Computed values

F-terminated α-Al2O3(0001) (15.3 F/nm²), ligand transfer F* + AlCl(CH3)2 → CH3* + AlFCl(CH3), which hands CH3 to a top Al atom (originally bonded to 3 O and 3 F; already with 1 CH3 in place of as many F), periodic surface cell, 1.37 nm² in area by rev-vdW-DF2//r²SCAN+rVV10 (remark: not checked against measurements) => adsorption energy before reaction (negative if bound) -0.39 eV, reaction energy (from the separated reactants to the separated products, in the surface's lowest form found) 1.20 eV
wurtzite GaN (space group P63mc), As_N-F_N associate, N↑ − N↓ equivalent to 1 μB at q = +1 and 0 μB at q = 0 by hybrid DFT (HSE06) (remark: one charge is never the lowest (negative U); such values missed their lab check) => relaxation energy (charge +1, from the geometry of charge 0) 0.96 eV, Huang Rhys factor (charge +1, from the geometry of charge 0) 35, effective phonon energy (charge +1, along the +1/0 configuration coordinate) 24 meV, relaxation energy (charge 0, from the geometry of charge +1) 1.04 eV, Huang Rhys factor (charge 0, from the geometry of charge +1) 30, effective phonon energy (charge 0, along the +1/0 configuration coordinate) 32 meV
amorphous In-Ga oxide (In:Ga = 1:1), In atom (neighbours O at 2.12, 2.15, 2.19, 2.20 and 2.39 Å; H at 1.80 Å; nearest metal In at 3.27 Å; 1.8 Å from the defect) at interstitial H (charge -1; as H on metal; nearest metals In at 1.8 Å, In at 2.1 Å, In at 3.1 Å, Ga at 3.3 Å and Ga at 3.3 Å) by HSE06 on r²SCAN geometries (remark: such values missed their lab check, which had only other elements; a learned potential made the glass; usually not the lowest form at this charge; includes a lasting rearrangement of the glass) => quadrupole coupling C_Q of ¹¹⁵In 285 MHz, field-gradient asymmetry η 0.74
hydroxyl-covered monoclinic HfO2(001) with a bridging OH density of 7.6 × 10¹⁴ cm⁻², C atom (in CH3AlCl; bonded to 3 H and Al) of the adsorbed product of the step O-H* + AlMe2Cl → O-AlMeCl* + CH4, at a coverage of 0.95/nm² by r²SCAN ΔSCF on r²SCAN+rVV10 geometries (remark: its lab check passed, but had no case like this; the product may have lower forms) => core-level C 1s binding energy (from the vacuum level of the adsorbate-free surface, calibrated to one measured line) 288.06 eV
a-In-Ga-O (cation ratio In:Ga = 1:2), O atom (neighbours Ga at 1.86 Å (which has 5 O), In at 2.01 Å (5 O), In at 2.21 Å (5 O)), non-defective cell, melt-quench realization 2, spectrum broadened by 1 eV, photon energies calibrated using the experimental ZnO peak by r²SCAN with a full core hole (remark: not checked against measurements; a learned potential made the glass) => peak cross-section of the O K-edge absorption (1st of 4 peaks) 0.68 Mb, peak cross-section of the O K-edge absorption (2nd of 4 peaks) 1.06 Mb, peak cross-section of the O K-edge absorption (3rd of 4 peaks) 0.71 Mb, peak cross-section of the O K-edge absorption (4th of 4 peaks) 0.60 Mb
bare Ta(110), ordered monolayer of the phosphonic acid C10H6F17O3P (R-PO(OH)2 → RPO3* + H2, R = 1H,1H,2H,2H-perfluorodecyl), 3.26 molecules per nm², 1 per cell by optB88-vdW on rev-vdW-DF2 geometries (remark: not checked against measurements) => reaction energy per molecule (from the uncoated surface and the gas, negative if favourable) -5.38 eV
uncovered (0001) face of ruthenium, band of the rock of CH3 bonded to N (mixed with the antisymmetric N-C stretch of CH3 bonded to N; the 3rd highest in wavenumber of 3 such; 6 modes per cell) at the reacting site after the step Ti(NMe2)4 → Ti(NMe2)3* + NMe2*, computational cell 1.0 nm² in area by r²SCAN+rVV10 (remark: not checked against measurements; the product may have lower forms) => infrared intensity (per cell, field normal to the surface) 0.8 km/mol
aqueous-phase rupture of the Si–N linkage in Si(CH3)2(NH2)-NHSiH3, a cluster mimicking SiCN, by a pair of HF molecules, 3 extra explicit H2O, [preassociated etchant] = 1 M, associative mechanism by r²SCAN-D4/SMD//B3LYP-D4 (remark: this method missed its lab check; ωB97M-V's Si-N barriers are far below those from measured etch rates) => Gibbs energy barrier at 25 °C (largest rise from the reactants or any minimum reached first) 36.9 kJ/mol, log10 of the Eyring rate per bond in s⁻¹ (25 °C, 1 mol/L of preassociated etchant) 6.3
Er-doped polar orthorhombic Hf0.5Zr0.5O2 (Pca2₁) with Er on 6.25% of cation sites and charge-compensating vacancies on 1.56% of O sites, (111) film, equibiaxial strain +2%, one SQS realization (Hf15Zr15Er2O63), lowest unconstrained path found for polarization switching in 32 f.u. by DFT (LDA) (remark: not checked against measurements) => switching barrier 17.1 meV per formula unit
CoSi2 (space group Fm-3m), added Zn atom, having taken the site of one Co, which it pushed off by DFT (r2SCAN) => distance from the Zn defect atom to the nearest Co site of the perfect lattice 0.01 Å
Si–H bond-breaking reaction of the model silicon cluster Si(SiH3)3-H with HF2⁻ in water, with 6 extra explicit water molecules and 1 M etchant, via a direct route with no adduct, other than the lowest route identified by r²SCAN-D4/SMD//B3LYP-D4 (remark: this method missed its lab check) => Gibbs energy barrier at 25 °C (largest rise from the reactants or any minimum reached first) 96.6 kJ/mol
w-AlN, point defect Pt_Al, charge -1, spin 1, about Cs symmetry, nucleus: Pt with 4 N at 2.11 to 2.17 Å, part of the defect and with the most spin by DD-PBE0 on HSE06 geometries (remark: transition-metal guests' couplings missed their lab check; the orbital term is left out, and may be large) => axial ¹⁹⁵Pt hyperfine coupling b (A∥ = a + 2b) -88.7 MHz
fourth transition state in the aqueous cleavage of the Si-H bond of SiH2(NH2)-H (a cluster model of hydrogen-rich nitride or polysilazane) by F⁻, 3 further explicit waters, etchant at 1 mol/L, associative path; at this point: Si-H breaks by ωB97M-V/SMD//B3LYP-D4 => Si-H Wiberg bond order (bond to the leaving group) 0.23, intrinsic atomic orbital charge on the central Si 1.30 e, intrinsic atomic orbital charge on the leaving H -0.47 e
α-cristobalite SiO2(101) with single silanols (one OH per surface Si) at 4.9 per nm², reaction O-H* + Co(MeCp)2 → O-Co(MeCp)* + MeCpH (first ligand exchange), slab model with a 1.63 nm² lateral cell by r²SCAN+rVV10 (remark: not checked against measurements) => adsorption energy before reaction (negative if bound) -0.84 eV, reaction energy (from the separated reactants to the adsorbed products, before desorption) 0.19 eV
amorphous Ga-Zn oxide (Ga:Zn = 1:1), O atom (neighbours Ga at 1.92 Å (which has 4 O), Ga at 1.92 Å (4 O), Zn at 2.04 Å (5 O), Zn at 2.08 Å (4 O)), defect-free, quenched sample 3, 1 eV broadening, energy scale calibrated to ZnO's measured peak by r²SCAN with half a core hole (remark: such values missed their lab check; a learned potential made the glass) => onset of the O K-edge absorption (where the cross-section reaches 0.25 Mb) 533.23 eV, centroid of the O K-edge absorption (over 528 to 548 eV) 539.04 eV, peak energy of the O K-edge absorption (the only peak) 537.9 eV
4H-CSi, Si_C-Si_C associate, 4H polytype, charge +2, Cs symmetry, local vibrational mode: the 3rd highest of 3, in a phonon gap by PBEsol at r²SCAN's lattice (remark: its lab check passed, but had no case like this) => harmonic wavenumber 632 cm-1
interstitial O near SiO2 on Si-strained Si0.5Ge0.5(001), on the a-SiO2 side, 2.4 Å from interface 1, bonds to Si: 2 at charge 0, 2 at charge -2 by DFT (r2SCAN) (remark: one site in one model; shallow levels aren't counted; includes a wider rearrangement of the stack; its depth differs with its charge) => stable charge across the gap of Si0.5Ge0.5 -2 e
a-InGaZnO (In:Ga:Zn = 2:3:1), O atom (bonded to 1 In and 2 Ga; 3.21 Å from the defect) at an O vacancy (charge 0; the missing O was bonded to 1 In and 2 Ga; nearest metals In at 1.3 Å, Ga at 1.8 Å, Ga at 2.4 Å, In at 3.3 Å and Zn at 3.5 Å) by DFT (r2SCAN) (remark: such values missed their lab check; a learned potential made the glass) => quadrupole coupling C_Q of ¹⁷O 4.47 MHz, field-gradient asymmetry η 0.47
amorphous form of In2O3, O atom (bonded to 4 In at 2.10 to 2.49 Å) (the higher in coupling of 2 such), defect-free, melt-quenched sample 6 by DFT (r2SCAN) (remark: such values missed their lab check; a learned potential made the glass) => quadrupole coupling C_Q of ¹⁷O 3.41 MHz, field-gradient asymmetry η 0.24
TS(Ta(CH3)3Cl2 + H → Ta(CH2)(CH3)2Cl2 + H2, gas-phase abstraction), on the doublet surface by ωB97X-D3(BJ) => magnitude of the imaginary frequency 1513 cm-1, total Hirshfeld charge on the first reactant's atoms 0.00 e, net spin population on the first reactant's atoms 0.55
surface reaction NH3* → NH2* + H* on the (211) face of iridium at an initial methylcyclopentadienyl (MeCp) coverage of 1.6 nm⁻², slab area 1.82 × 10⁻¹⁴ cm² per cell by harmonic transition-state theory on r²SCAN+rVV10//rev-vdW-DF2 (remark: the same calculation in rev-vdW-DF2 missed its lab check on clean surfaces' barriers; any barrier to entering the layer is left out) => log10 of the reaction probability per collision from the gas (300 °C, if the layer doesn't block it) 0.0
an O vacancy near the interface of Al2SiO5 on GaN(0001), 5.0 Å into the amorphous Al2SiO5 from interface 1, the Ga face, (0001), of GaN against Al2SiO5, at a site bonded to 2 Al + 1 Si, Fermi level at the VBM of GaN, against O2 molecules by DFT (r2SCAN) (remark: one site in one model; not checked against measurements) => formation energy (charge +1) 4.34 eV, formation energy (charge 0) 5.91 eV
H/Si(110) (H-capped everywhere but the reacting site), band of the Si-H stretch of SiH2 bonded to Cl and Ge (the higher in wavenumber of 2 such; one mode per cell) at the reacting site after the step SiH2Cl2(g) → SiH2Cl* + Cl* (at two bonded surface atoms (bare Si and bare Ge)), computational cell 1.3 nm² in area by rev-vdW-DF2 (remark: the product may have lower forms) => mean length of the stretching bonds 1.488 Å
Hf (space group P63/mmc), Cl at a vacancy trap site by r²SCAN+rVV10 on rescaled r²SCAN geometries (remark: not checked against measurements) => log10 of the vacancies per host atom needed to trap half of the Cl (100 °C) -16.7, log10 of the vacancies per host atom needed to trap half of the Cl (400 °C) -9.8, log10 of the vacancies per host atom needed to trap half of the Cl (800 °C) -6.6
Al3Cu2 (space group P-3m1), O_i-V_Al associate, empty 1a site of the Al sublattice by RPBE (remark: not checked against measurements; a lower pair with a displaced host atom isn't counted; only metastable, as the same atoms are lower as a pair) => formation energy relative to that of O's most stable site (extreme Cu-rich limit, where a native defect costs no energy) 1.07 eV, formation energy relative to that of O's most stable site (extreme Al-rich limit, where a native defect costs no energy) 1.57 eV, formation energy relative to that of O's most stable site (chemical potentials midway between their two extremes) 1.30 eV
the transition state of the gas-phase ligand exchange HfI4 + BCl3 → HfClI3 + BCl2I, singlet path, step 1 of 2 by ωB97X-D3(BJ) => magnitude of the imaginary frequency 65 cm-1, total Hirshfeld charge on the first reactant's atoms 0.01 e
IrO2 (space group P42/mnm), rutile-type lattice, shear plane (010), shear direction [001], with relaxation of all other stresses by DFT (r2SCAN) (remark: run without spin, though a magnetic state lies lower at the highest stress) => volume change (at 1.4% shear strain) 0.0 %, volume change (at 3.5% shear strain) 0.0 %, volume change (at 7% shear strain) 0.0 %, volume change (at 10.5% shear strain) -0.1 %, volume change (at 14% shear strain) -0.1 %, volume change (at 17.5% shear strain) -0.1 %
SrZrO3 in the perovskite structure with 1 Mg and 2 La substituting for Zr and Sr, respectively, per 8 f.u., lowest-energy config. found, stress σ = 0, s.g. P1 by DFT (LDA) (remark: not checked against measurements) => computed band gap 3.65 eV
cubic O3Y2, Al_Y-Zr_Y associate, charge 0, spin 1/2, on the Y site with 6 O at a mean 2.28 Å and the Y site with 6 O at a mean 2.28 Å, about C1 symmetry, nucleus: Zr with 6 O at 2.01 to 2.23 Å, part of the defect, 6.01 Å from the atom with the most spin by hybrid DFT (HSE06) => net spin on the atom (in its Voronoi cell) 0.000 electrons
adsorbate-free hexagonal La2O3(0001), band of the rock of CH3 bonded to N (mixed with the N-C stretch of CH3 bonded to N; the highest in wavenumber of 4 such; one mode per cell) at the reacting site after the step SiMe3(NMe2) → SiMe3* + NMe2*, computational cell 1.2 nm² in area by r²SCAN+rVV10 (remark: the product may have lower forms) => share of the named motion in the band 72 %
a-In-Zn-O (cation ratio In:Zn = 2:1), In atom (bonded to 6 O; 3.47 Å from the defect) at an O vacancy holding one H (charge +1; as H on metal; the missing O was bonded to 3 In and 1 Zn; nearest metals In at 2.3 Å, In at 2.4 Å, In at 2.4 Å, Zn at 2.7 Å and In at 2.9 Å) by HSE06 on r²SCAN geometries (remark: such values missed their lab check, which had only other elements; a learned potential made the glass; the structure isn't a minimum in HSE06; includes a lasting rearrangement of the glass) => quadrupole coupling C_Q of ¹¹⁵In -204 MHz
zinc-blende CdTe (space group F-43m), Ta on Cd's site, net spin 1 μB at charge +2 and 2 μB at charge +1 by DD-r²SCAN + one-dimensional multiphonon theory with HSE06 coupling (remark: other routes probably dominate; such values missed their lab check badly, and real capture can be far faster) => direct multiphonon capture cross-section at 300 K (hole capture at charge +1) 8.8e-23 cm²